Computed values

Crystal	Space group	Case	Method	Remark	Result
monoclinic O₂Zr	P2₁/c	-	GGA-PBEsol	-	smallest first-neighbour distance of oxygen 2.052 Å; maximum distance from O to its first-shell neighbors 2.251 Å
Hf₂OS₃	P2₁	-	GGA-PBE	-	smallest first-neighbour distance of oxygen 2.104 Å; maximum distance from O to its first-shell neighbors 2.110 Å
ZrTi3O8	P2/m	-	r2SCAN meta-GGA	-	smallest first-neighbour distance of oxygen 1.961 Å; maximum distance from O to its first-shell neighbors 2.120 Å
monoclinic CsH₂O₄P	P2₁/m	-	GGA-PBE	-	smallest first-neighbour distance of oxygen 1.021 Å; maximum distance from O to its first-shell neighbors 1.537 Å
HAlO2	Cmc21	-	PBE+D3(BJ)	doubtful	smallest first-neighbour distance of oxygen 1.013 Å
O₁₃V₆	C2/m	-	GGA-PBE	-	smallest first-neighbour distance of oxygen 1.644 Å; maximum distance from O to its first-shell neighbors 2.093 Å
O₃Pb₂	P2₁/c	-	GGA-PBEsol	-	smallest first-neighbour distance of oxygen 2.115 Å; maximum distance from O to its first-shell neighbors 2.444 Å
ordered Hf₀.₅Zr₀.₅O₂	P2₁/m	-	GGA-PBE	-	smallest first-neighbour distance of oxygen 2.063 Å; maximum distance from O to its first-shell neighbors 2.081 Å
AlO₃Sc	Cm	-	GGA-PBE	-	smallest first-neighbour distance of oxygen 1.821 Å; maximum distance from O to its first-shell neighbors 2.173 Å
ordered Ge₀.₅Si₀.₅O₂	C2	-	GGA-PBE	-	smallest first-neighbour distance of oxygen 1.617 Å; maximum distance from O to its first-shell neighbors 1.757 Å
YLuTa2O8	P2	-	GGA-PBE	-	smallest first-neighbour distance of oxygen 1.889 Å
Mn3Cd3O8	C2/m	-	GGA-PBEsol	-	smallest first-neighbour distance of oxygen 1.909 Å; maximum distance from O to its first-shell neighbors 2.271 Å
monoclinic O₃W	P2₁/c	-	GGA-PBE	-	smallest first-neighbour distance of oxygen 1.786 Å; maximum distance from O to its first-shell neighbors 1.930 Å
HfMoO₅	Pm	-	GGA-PBE	-	smallest first-neighbour distance of oxygen 1.775 Å; maximum distance from O to its first-shell neighbors 2.184 Å
O₅TiW	I4mm	at 10 GPa	GGA-PBE	doubtful	smallest first-neighbour distance of oxygen 1.782 Å
InLi₄O₆V	Cm	-	GGA-PBEsol	-	smallest first-neighbour distance of oxygen 1.697 Å; maximum distance from O to its first-shell neighbors 1.965 Å